| Compound | Symmetry | Functional | Cell volume per atom [Å³ per atom] |
|---|---|---|---|
| Ge8Se7Te | C2/m | DFT-PBEsol | 21.9 |